Calculated properties

RPBE at r²SCAN's lattice run on monoclinic HfO2, interstitial O, charge -2, C1 symmetry, atom: the defect's O, with 3 Hf and 4 O as neighbours finished: highest local vibrational mode (LVM) frequency with only this atom allowed to move = 593 1/cm
r²SCAN run on 4H-SiC, interstitial N complexed with interstitial N, 4H polytype, charge -2, Cs symmetry, atom: the other of the defect's two N, with 1 C and 3 Si as neighbours (remark: further local modes may be missing) finished: highest local vibrational mode (LVM) frequency with only this atom allowed to move = 922 1/cm, middle principal Einstein frequency of the atom with the rest of the lattice held fixed = 742 1/cm, Einstein-oscillator wavenumber ν̃_E for one atom vibrating along its axis of smallest force constant in an otherwise rigid lattice = 687 1/cm
r²SCAN run on Si, interstitial Cr complexed with a substitutional C impurity, charge 0, Cs symmetry, atom: the defect's C, with 3 Si and 1 Cr as neighbours (remark: further local modes may be missing) finished: highest local vibrational mode (LVM) frequency with only this atom allowed to move = 678 1/cm, middle principal Einstein frequency of the atom with the rest of the lattice held fixed = 580 1/cm, Einstein-oscillator wavenumber ν̃_E for one atom vibrating along its axis of smallest force constant in an otherwise rigid lattice = 385 1/cm
r²SCAN run on α-quartz SiO2, P incorporated on the Si sublattice complexed with B incorporated on the Si sublattice, charge +1, C1 symmetry, atom: the defect's P, with 4 O as neighbours finished: highest local vibrational mode (LVM) frequency with only this atom allowed to move = 794 1/cm, middle principal Einstein frequency of the atom with the rest of the lattice held fixed = 752 1/cm, Einstein-oscillator wavenumber ν̃_E for one atom vibrating along its axis of smallest force constant in an otherwise rigid lattice = 720 1/cm
r²SCAN run on β-Si3N4 (#176), Si-on-N antisite defect complexed with Mg incorporated on the Si sublattice, charge +1, Cs symmetry, atom: the defect's Si, with 3 N as neighbours finished: highest local vibrational mode (LVM) frequency with only this atom allowed to move = 422 1/cm, middle principal Einstein frequency of the atom with the rest of the lattice held fixed = 380 1/cm, Einstein-oscillator wavenumber ν̃_E for one atom vibrating along its axis of smallest force constant in an otherwise rigid lattice = 255 1/cm